Computed values

| Compound | Symmetry | System | Theory | Density of states within about 0.2 eV of the Fermi level [states/eV per atom] |
|---|---|---|---|---|
| MoPd₂ intermetallic | R-3m, No. 166 | (0001) surface plane, film thickness 20.2 Å | rVV10 | 1.130 |
| Pt₃In intermetallic | P6₃/mmc, No. 194 | (0001) surface plane, film thickness 4.6 Å | hybrid DFT (HSE06) | 0.785 |